Simulation summary

| formula | system | functional | remark | quadrupole interaction constant C_Q of the ⁷¹Ga nucleus [MHz] | quadrupole asymmetry parameter η |
|---|---|---|---|---|---|
| a-InGaZnO4 | Ga atom (bonded to 5 O; 2.67 Å from the defect) at interstitial H (charge -1; as a hydroxyl; nearest metals Zn at 2.3 Å, Ga at 2.3 Å, In at 2.6 Å, Ga at 2.7 Å and Ga at 3.2 Å) | r2SCAN meta-GGA | such values missed their lab check; a learned potential made the glass; it may ionize in a larger cell; metals trap two of the electrons, and in HSE06 such forms are almost never as stable as charge +1; includes a lasting rearrangement of the glass | 21.9 | 0.26 |